Calculated properties

Compound  Space group  Case  Theory  Remark  net spin moment [μB per atom]  experiment
RuCoCu2  P3m1  -  r²SCAN  -  0.55  -
Zn2AlCr3S8  R-3m  -  PBE  -  0.64  -
orthorhombic GdCo₃Ni₂  Cmmm  -  PBEsol  not the ground state  1.97  -
Ni  Fm-3m  (111) surface, 8.0 Å film  PBEsol  -  0.63  -
monoclinic Mn₂P₂S₃Te₃  Cm  two-dimensional crystal, 1-layer-thick film  PBE  -  0.91  -
tetragonal Ti₃MoCo₈  P4̄m2  -  PBE  -  0.23  -
Heusler Ni₂MnSn (110)  Fm3̄m  4.3-Å-thick slab  PBE  -  1.15  -
trigonal manganese trichloride  P3₂12  two-dimensional crystal, 2 ML  HSE06  not the ground state  1.00  -
rock-salt erbium phosphide  -  -  r²SCAN  not the ground state  1.49  -
L12 Fe₃Ge  -  -  PBE  -  1.58  saturation moment per atom = 1.65 μB (cubic L1_2 (ε1), 0 K)
rutile VO2  P42/mnm  (100) surface, 6.8 Å film  LDA  -  0.23  -
hexagonal Nb₃Co₃Ge₂Si  P6̄2m  -  revPBE  -  0.16  -
CrTiHfN3  Imm2  -  optB88-vdW  -  0.35  -
B2 FeCo  Pm3̄m  -  vdW-DF-cx  -  2.24  saturation moment per atom = 2.5 μB (0 K)
TiAu  -  slab cut parallel to the (110) plane, thickness ~7 Å, Pt replacing the outermost Au atoms  LDA  -  0.11  -
Cu3Au-type Pt₃Mn (111)  -  11.3-Å-thick slab  RPBE  -  1.15  -
trigonal MnFeTe₂ (101̄0)  P3̄m1  10.8-Å-thick slab  PBE  -  1.29  -
PtNiAl3  -  (11-20) film, about 8 Å thick, with Co for the outermost Al  r²SCAN  -  0.66  -
B2 CoTi (110)  Pm3̄m  12.7-Å-thick slab  PBE  -  0.21  -
Mn2SbBi  P-6m2  (11-20) surface, 8.4 Å film  PBE  -  1.74  -
orthorhombic Mn₂ZnS₃ (001)  Immm  16.0-Å-thick slab  HSE03  not the ground state  1.66  -
manganese monoxide  -  slab cut parallel to the (001) plane, thickness ~11 Å, Ni replacing the outermost Mn atoms  PBE  -  1.62  -
Fe2Co  Fmmm  (010) surface, 7.9 Å film  PBEsol  -  2.32  -
CoAl3  R-3m  (11-20) surface, 8.4 Å film  r²SCAN  -  0.29  -